Calculated properties

When CdTe2Zn (P-4m2) (uniaxially strained by +1.6% along [001], zero transverse strain) is calculated with DFT (PBE) (remark: doubtful), the average high-frequency dielectric constant is 9.922 and the zero-frequency electronic refractive index (directional average) is 3.150.
When BrCl2CsPb perovskite (P4/mmm) is calculated with DFT (PBEsol), the electron band mass is 0.20 m_0.
We ran PET-MAD-S 1.6 (machine-learned potential) on wurtzite GaP (P63mc) (-1% (0001) biaxial strain) and found that its strain energy is 2.484 meV/atom and its average in-plane stress (tensile positive) is -2.002 GPa.
When CdO (Fm-3m) is measured, the optical gap is 2.5 eV (direct). When wurtzite CdO (P63mc) is calculated with AM05, the theoretical Eg is 0.00 eV.
When AlGa2N4Sb (P-42m) is calculated with DFT (PBEsol), the ρ_calc is 5.580 g/cm³, the mean nearest-neighbour (NN) spacing is 1.979 Å, the lattice parameter along the a axis is 4.695 Å, the lattice constant c is 4.646 Å and the avg. NN distance at the Sb site (4 neighbors) is 2.214 Å.
We ran DFT (PBE) on Al3Sc2Zr2 (P6/mmm) and found that its density of states N(E) averaged over approximately EF ± 0.2 eV is 0.802 states/eV per atom.
When Ge3SiSn2 (P3m1) is calculated with DFT-LDA, the average volume per atom is 25.8 Å³/atom.
We ran non-SCC DFTB (tight binding) on 2H-CSi (P63mc) (initialized in the wurtzite phase) and found that its E − E(R3m) is 12.11 meV/atom.
When HfO8Zr3 (Amm2) (uniaxially strained by -2% along [100]) is calculated with DFT (PBE), the lattice parameter along the a axis is 3.543 Å, the lattice parameter b is 7.317 Å, the lattice constant c is 10.56 Å, the ρ_calc is 7.039 g/cm³, the mean nearest-neighbour (NN) spacing is 2.066 Å and the shortest center-to-vertex distance in the Zr coordination polyhedron is 2.059 Å.
When TaWSe2Te2 (P3m1) is calculated with PBE+D3(BJ), the average volume per atom is 22.8 Å³/atom.
We ran DFT-LDA on In2PSb (P4/mmm) and found that its E_form is 0.07 eV per atom.
We ran DFT (PBE) on Au4In3Sn (Pmm2) (uniaxially strained by -3.6% along [001]) and found that its lattice parameter b is 4.420 Å, its lattice constant c is 10.35 Å, its ρ_calc is 11.80 g/cm³, its mean nearest-neighbour (NN) spacing is 2.782 Å, its shortest center-to-vertex distance in the Au coordination polyhedron is 2.773 Å and its d_max from Au to its first coordination shell is 3.094 Å.